Computed values

compound, symmetry, method, formation energy referenced to the Cm phases of In2GeSiO7 and In2HfSiO7 [meV/atom]
monoclinic HfIn4GeSi2O14, #8, DFT-r2SCAN, 11.76